| Compound | Symmetry | Case | Theory | Result | observed |
|---|---|---|---|---|---|
| La5As4Bi | I4/mmm | - | revTPSS | density of electronic states g(E) within roughly 0.2 eV on either side of the Fermi level 0.096 states/eV per atom | - |
| rhombohedral SrBaPBr | R3m, no. 160 | - | r2SCAN | ΔHf -1.9 eV/atom | - |
| orthorhombic Ni5CoFeMn | Amm2, no. 38 | - | MACE-MPA-0 (machine-learned potential) | ΔHf -0.1 eV/atom | - |
| monoclinic Au3CoCa2 | C2/m, no. 12 | - | LDA | net spin moment 0.0 Bohr magnetons per atom | - |
| tetragonal AlGaIr4Mn2 | P4/mmm, no. 123 | - | PBEsol | density of electronic states g(E) within roughly 0.2 eV on either side of the Fermi level 0.614 states/eV per atom; spin polarization P close to the Fermi level 95.68 %; max. atomic spin moment ms 3.405 μ_B; element-resolved orbital moment for the most magnetic element 0.098 μ_B; VRH shear modulus G 103.1 GPa; E_Hill 272.5 GPa | - |
| trigonal Sc3GaN3As | P3m1, no. 156 | - | r2SCAN | ΔHf -1.2 eV/atom | - |
| monoclinic C8H6N2S6 | P2_1/c, no. 14 | pressure: 0.5 GPa | HSE06+D3 | theoretical energy band gap 1.1 eV | - |
| SnBr2 | Pnma | +1.5% uniaxial strain along [001] | GW (G₀W₀@r2SCAN) | theoretical energy band gap 3.6 eV | unstrained SnBr2 (Pnma): band gap 3.4 eV |